First-principles data

Formula & Symmetry & Functional & Result \\
\hline
brownmillerite Sr$_2$Fe$_2$O$_5$ & Pbcm & r2SCAN+U & number of 3d electrons per iron atom in filled states 5.7; Fe 3d-band center vs. VBM (occupied states) -5.71 eV; number of 2p electrons per oxygen atom in filled states 5.2; O 2p-band center vs. VBM (occupied states) -2.66 eV \\
triclinic SbI$_2$F$_6$ & P$\bar{1}$ & r2SCAN+rVV10 & number of 5s electrons per antimony atom in filled states 0.6; Sb 5s-band center vs. VBM (occupied states) -9.33 eV; number of 5p electrons per antimony atom in filled states 0.8; Sb 5p-band center vs. VBM (occupied states) -6.18 eV; number of 5p electrons per iodine atom in filled states 4.4; I 5p-band center vs. VBM (occupied states) -2.52 eV \\
tetragonal Ba$_2$AuZn & P4/mmm & DFT-r2SCAN & number of 5p electrons per barium atom in filled states 6.0; barium 5p band centre (filled states only, Fermi level at zero) -14.21 eV; number of 5d electrons per gold atom in filled states 9.9; gold 5d band centre (filled states only, Fermi level at zero) -4.48 eV; number of 3d electrons per zinc atom in filled states 10; zinc 3d band centre (filled states only, Fermi level at zero) -7.26 eV \\
tetragonal CuHg$_2$GaS$_4$ & I$\bar{4}$ & DFT-r2SCAN & number of 3d electrons per copper atom in filled states 9.7; Cu 3d-band center vs. VBM (occupied states) -1.51 eV; number of 5d electrons per mercury atom in filled states 10; Hg 5d-band center vs. VBM (occupied states) -7.03 eV; number of 4s electrons per gallium atom in filled states 1.0; Ga 4s-band center vs. VBM (occupied states) -8.67 eV \\
UNi2As2 & P4/nmm & DFT-r2SCAN & number of 6d electrons per uranium atom in filled states 2.7; number of 5f electrons per uranium atom in filled states 3.1; uranium 5f band centre (filled states only, Fermi level at zero) -0.53 eV; number of 3d electrons per nickel atom in filled states 8.9; nickel 3d band centre (filled states only, Fermi level at zero) -2.25 eV; number of 4s electrons per arsenic atom in filled states 1.5 \\
hexagonal Mg$_3$Rh$_3$CuGa$_2$ & P$\bar{6}$2m & DFT-r2SCAN & number of 4p electrons per gallium atom in filled states 2.5; gallium 4p band centre (filled states only, Fermi level at zero) -3.55 eV \\
Cu2Mg3Si4O14 & C2/c & DFT-r2SCAN & number of 3d electrons per copper atom in filled states 9.0; Cu 3d-band center vs. VBM (occupied states) -2.83 eV; number of 3p electrons per silicon atom in filled states 0.9; Si 3p-band center vs. VBM (occupied states) -5.04 eV; number of 2p electrons per oxygen atom in filled states 5.2; O 2p-band center vs. VBM (occupied states) -3.25 eV \\
hexagonal Sc$_6$MnP$_2$ & P$\bar{6}$2m & DFT-r2SCAN & number of 3d electrons per scandium atom in filled states 1.9; scandium 3d band centre (filled states only, Fermi level at zero) -1.79 eV; number of 3d electrons per manganese atom in filled states 5.7; manganese 3d band centre (filled states only, Fermi level at zero) -2.75 eV; number of 3p electrons per phosphorus atom in filled states 4.2; phosphorus 3p band centre (filled states only, Fermi level at zero) -3.80 eV \\